First-principles data

an extra H atom in amorphous TaN, in one cell, at the most stable site, with nearby atoms Ta 1.88, Ta 2.06, Ta 2.22 Å away | r2SCAN (remark: a learned potential made the glass) | net Bader charge of the hydrogen atom -0.56 e | approximate partial atomic volume of hydrogen 0.8 Å3 | Δr_max over all host atoms (found for Ta) 0.04 angstrom